Simulation summary

formula	space group	case	method	result
Mg2HgZnSeS3	Cm	-	PBEsol	compression modulus 60 GPa
La3CuSiS7	P6_3	Te(S) (site 2 of 3), 1/14 substitution	HSE06	calculated largest spacing between adjacent energy levels near the Fermi level 2.511 eV; calculated electronic gap between occupied and empty levels 2.511 eV
MgCd4Zn3S8	Cm	neutral S vacancy (site 5 of 8), 32-atom cell	HSE06	calculated largest spacing between adjacent energy levels near the Fermi level 2.446 eV; calculated electronic gap between occupied and empty levels 2.446 eV
USiS	P4/nmm	neutral H interstitial, 24-atom cell	HISS	net spin magnetisation per cell 16.48 Bohr magnetons; largest local magnetic moment (spin contribution) 1.852 Bohr magnetons
LuBiO4	P2_1/c	-	r2SCAN	atomic volume 13 Å³/atom
CaY2Au3	P4/mmm	-	WC	N(E) within ~0.2 eV of E_F 0.677 states/eV per atom
CaTiF6	R-3	-	AM05	calculated largest spacing between adjacent energy levels near the Fermi level 4.783 eV; calculated electronic gap between occupied and empty levels 4.783 eV
Sc6Zn5Sn	-	(010)-oriented film, ≈7-Å-thick layer, film plane {110} in the underlying cubic frame	HISS+SOC	WF 4.0 eV
epsilon-FeSi	P2_13	Na(Fe), 1/16 substitution	PBEsol	net spin magnetisation per cell 0.941 Bohr magnetons; largest local magnetic moment (spin contribution) 0.150 Bohr magnetons
W4Mo4Cr(001) surface	Fmmm	slab thickness = 13.2 Å	PBEsol	WF 4.7 eV
BaV2CoO8	P-3	(10-10) surface, 4.5 Å film	PBEsol	net magnetic moment μ 0.1 μB/atom
TaIrSi	P2_1/m	-	HSE06	N(E) within ~0.4 eV of E_F 0.249 states/eV per atom
YPd4Sb2(001) surface	P4_2/mnm	slab thickness = 6.5 Å	PBEsol	N(E) within ~0.2 eV of E_F 0.519 states/eV per atom
Pd2Au2Al	I4/mmm	-	mBEEF	N(E) within ~0.2 eV of E_F 0.285 states/eV per atom
SrNi4Cu8	I4/mmm	Co(Cu) (9-fold site), doped with 12.5% cobalt	r2SCAN	N(E) within ~0.4 eV of E_F 0.631 states/eV per atom; spin polarisation of the electronic states near the Fermi level -38.30 %; net spin magnetisation per cell 3.069 Bohr magnetons; largest local magnetic moment (spin contribution) 2.009 Bohr magnetons
Mn5Si3-type Zr5Si3	-	Cr(Zr) (8-fold site), doped with 5% chromium	LDA	N(E) within ~0.4 eV of E_F 0.587 states/eV per atom